First-principles data

orthorhombic WTa2Hf2C5 in Imm2 | PBEsol | average DOS within approximately ±0.4 eV of the Fermi level 0.295 states/eV per atom | formation energy referenced to the Immm phases of Ta4WC5 and Hf4WC5 -13.27 meV/atom
hexagonal SnMn6YSi3Ge2 in P-6m2 | PBE | average DOS within approximately ±0.4 eV of the Fermi level 0.558 states/eV per atom | spin polarisation near the Fermi level 8.69 % | largest atomic spin magnetic moment 2.047 μB | formation energy referenced to the P6/mmm phases of YMn6Sn4Ge2 and YMn6Si4Ge2 54.26 meV/atom
W3MoGeSi7 in Pm, Al substituting for Si (site 6 of 7), 14.3% Al | LAK | average DOS within approximately ±0.4 eV of the Fermi level 0.234 states/eV per atom
BiSbTe3, sheet | BLYP | electron affinity (EA) 3.96 eV
ScAlN2 in P4/mmm, (110) surface, 12.9 Å film | HSE06 | theoretical band gap 2.36 eV
high-temperature clinoenstatite (MgSiO3), (001) surface, thickness t = 9.9 Å | PBE | surface energy σ 1.06 J/m2
Fe4CoNi2 in R-3m, (0001) surface, 5.7 Å film | MEAM (force field) | surface energy σ 2.29 J/m2
(11-20)-oriented rhombohedral ordered Cd0.5Mg0.5S0.5Se0.5 surface in R3m, thickness t = 8.4 Å | revPBE+D3(BJ) | electron affinity (EA) 3.81 eV
tetragonal TlCu2Te2 in I4/mmm | r2SCAN | average DOS within approximately ±0.4 eV of the Fermi level 0.365 states/eV per atom
triclinic SnPbSe2 in P1, neutral vacant Se site (VSe) (site 4 of 6), 24-atom cell, chemical potentials of the pure elements | PBEsol | defect formation energy 2.18 eV
InGaAl2P3As in Pm | HSE06@PBE | theoretical band gap 1.89 eV
SnSi5C6 in P3m1 | HSE06 | theoretical widest band gap in the vicinity of the Fermi level 1.516 eV | theoretical HOMO-LUMO gap 1.516 eV
zinc-blende SnC in F-43m, (110) surface, 8.9 Å film, hydrogen-capped | HSE06@PBE | theoretical band gap 2.52 eV
monoclinic ordered Ge1.5Si1.5N4 in Pm | HSE06 | theoretical widest band gap in the vicinity of the Fermi level 4.694 eV | theoretical HOMO-LUMO gap 4.694 eV
cubic CuZr2Se4 in Fd-3m | PBEsol | lattice parameter along the a axis 10.79 Å | mass per unit volume 5.941 g/cm^3 | mean nearest-neighbour distance 2.446 Å | average distance between Cu and its 4 nearest neighbours 2.349 Å
(11-20)-oriented rhombohedral ordered AlP0.5Sb0.5 surface in R3m, thickness t = 8.3 Å | PBE+D3 | electron affinity (EA) 4.12 eV